| Compound | Space group | Case | Theory | Formation energy [eV] |
|---|---|---|---|---|
| CaPd2Ag10 | #69 | neutral vacant calcium site, Ca-rich | DFT-r2SCAN | 3.12 |
| G-phase MnAl12 | - | neutral vacant manganese site, Mn-rich | DFT-r2SCAN | 2.58 |